First-principles data

- H interstitial near the amorphous ZrO2/amorphous Al2O3 interface, 4.2 Å from interface 2 in a-ZrO2, bonded to 1 O for q = +1 and to 2 Zr for q = -2: r²SCAN (remark: one site in one model; one charge is only metastable; the glass itself may hold the carrier; the same calculation in HSE06 missed its lab check) transition level above valence band of amorphous ZrO2 (-1/-2) 4.01 eV
- zinc telluride [#216], Gd-on-Zn substitution (GdZn): r²SCAN+rVV10 Bader charge of the Gd atom (defect charge +1) 1.71 e, Bader charge of the Gd atom (defect charge -1) 1.59 e
- attack of HF(aq) that breaks the Si–N bond of Si(OH)3-NHSiH3 (a cluster representing silicon nitride), associative attack at 1 molar etchant, with 2 more water molecules included explicitly: PBE0-D3(BJ)/SMD//B3LYP-D4 (remark: this method missed its lab check; the change with temperature is unreliable; ωB97M-V's Si-N barriers are far below those from measured etch rates) log10 of the Eyring rate per bond in s⁻¹ (80 °C, 1 mol/L of etchant) 2.9
- F-decorated bcc Mo Σ3(110) twist GB, solute swapped for a Mo atom 0.6 Å from the plane of the boundary, one per 0.84 nm² of boundary area: r²SCAN (remark: this method missed its lab check) segregation energy from a substitutional site in bulk Mo (negative if bound) -0.73 eV
- a-InGaZnO4 (cooling rate 3 K/ps), Ga atom (neighbours O at 1.82, 1.83, 1.88 and 1.96 Å; nearest metal Zn at 2.91 Å; 2.09 Å from the defect) at an O vacancy (charge +2; the missing O was bonded to 2 In and 1 Ga; nearest metals In at 2.0 Å, Ga at 2.1 Å, Ga at 2.5 Å, In at 2.7 Å and Ga at 3.3 Å): LAK on r²SCAN geometries (remark: such values missed their lab check; a learned potential made the glass) quadrupole coupling C_Q of ⁷¹Ga 32.4 MHz, field-gradient asymmetry η 0.72
- hexagonal La2O3 [P-3m1], Cu on La's site, charge +2, spin 1, about C1 symmetry, nucleus: La with 7 O at 2.29 to 2.70 Å, 2.69 Å from the atom with the most spin: DD-PBE0 on HSE06 geometries (remark: a lower, rearranged state exists) net spin on the atom (in its Voronoi cell) 0.012 electrons
- HfO2:La (Pca2₁, La on 12.5% of cation sites, 3.12% of O sites vacant for charge balance), dopants filling adjacent (010) cation planes in turn, unstrained Hf28La4O62 supercell: HSE (remark: not checked against measurements) calculated band gap (counting any defect levels) 5.1 eV
- amorphous In-Zn oxide (In:Zn = 2:1), O atom (neighbours In at 2.09 Å (which has 6 O), In at 2.12 Å (6 O), In at 2.12 Å (6 O)), defect-free, quenched sample 7, 1 eV broadening, energy scale calibrated to ZnO's measured peak: LAK with a full core hole on r²SCAN geometries (remark: such values missed their lab check; a learned potential made the glass) onset of the O K-edge absorption (where the cross-section reaches 0.25 Mb) 531.37 eV, centroid of the O K-edge absorption (over 528 to 548 eV) 538.09 eV, peak energy of the O K-edge absorption (1st of 2 peaks) 533.1 eV, peak energy of the O K-edge absorption (2nd of 2 peaks) 538.7 eV